Simulation summary

r2SCAN meta-GGA predicts that M-fergusonite TbNbO4 has a phonon free energy at 50 K of 67 meV atom⁻¹, a phonon free energy at 100 K of 66 meV atom⁻¹, a phonon free energy at 200 K of 56 meV atom⁻¹, a phonon free energy at 298 K of 39 meV atom⁻¹, a phonon free energy at 600 K of -48 meV atom⁻¹ and a phonon free energy at 1000 K of -219 meV atom⁻¹.
r²SCAN + spin-orbit coupling predicts that Cd4BeSe5 (space group I-4) has a σ/τ (undoped, 900 K) of 0.00087 ×10¹⁸ per Ω m s.
r²SCAN+U predicts that Li2NiO3 (space group C2/m, monoclinic) has an rms vibrational amplitude of O in the a direction at 298 K of 0.066 Å, an rms displacement u_rms of O along [010] at T = 298 K of 0.066 Å and a square root of the c-axis mean-square displacement (MSD) of O at 298 K of 0.067 Å.
r²SCAN + spin-orbit coupling gives holes in ordered CaSe0.5S0.5 (space group P4/nmm, tetragonal) a Seebeck coefficient S at T = 600 K and doping concentration 1e+18 cm⁻³ of 577 μV K⁻¹, a Seebeck coefficient S at T = 600 K and doping concentration 1e+19 cm⁻³ of 380 μV K⁻¹, a Seebeck coefficient S at T = 600 K and doping concentration 1e+20 cm⁻³ of 198 μV K⁻¹ and a Seebeck coefficient S at T = 600 K and doping concentration 1e+21 cm⁻³ of 68 μV K⁻¹.